Calculated properties

Na$_2$CdI$_4$ (sodium cadmium iodide) (space group #121) by PET-OMat-S (machine-learned potential) → formation energy -1.1 eV/atom
Al$_2$NP (space group #160) by DFT-r2SCAN → formation energy -0.8 eV/atom